formula; symmetry; case; theory; remark; IP [eV]
ordered WS0.5Se1.5; C2/m; 2D form, 1-layer slab; LDA; doubtful; 5.61